GGA-PBE predicts that LiLaRu2O6 [P4/mmm] (at 5 GPa) has an electronic density of states near the Fermi level (within about 0.2 eV) of 0.686 states/eV per atom.

LDA gives a 2D form of ordered In0.5Ga0.5Se (uniaxial strain εyy = -0.8%, y in-plane and ⊥ shortest lattice vector) (remark: doubtful) an ionization potential of 6.07 eV.

GGA-PBE gives W3Ta2 [C2/m] a lowest zone-center optical phonon frequency (negative if imaginary) of 125.5 cm^-1.

GGA-PBEsol gives AlCu [P4/mmm] an electronic density of states near the Fermi level (within about 0.2 eV) of 0.289 states/eV per atom.